CaSn₄ intermetallic [Cmcm, No. 63] / DFT-r2SCAN / electrons per atom (filled shells, Sn 5s) 1.6 / band centre from the Fermi level (filled shells, Sn 5s) -6.93 eV / electrons per atom (filled shells, Sn 5p) 2.7 / band centre from the Fermi level (filled shells, Sn 5p) -2.98 eV